monoclinic Sr8PdPtAu2 (#10); DFT (r2SCAN); field gradient Vzz (Pd) -1.51 ×10²¹ V/m²; field gradient's asymmetry (Pd) 0.00; quadrupole coupling size (Pd) 24.1 MHz; highest NQR line (Pd) 7.24 MHz
tetragonal CrPt5Sb (#123); DFT (r2SCAN); nearest neighbours (Pt–Sb) 2.70 Å; nearest neighbours (Cr–Pt) 2.77 Å
Y3Pd7Ag2 (R-3m); DFT (r2SCAN); resistivity times mean free path along worst axis 26.0 ×10⁻¹⁶ Ω m²
Cs2VTe3 (Cmcm); r2SCAN+rVV10; volume 40.7 Å³ per atom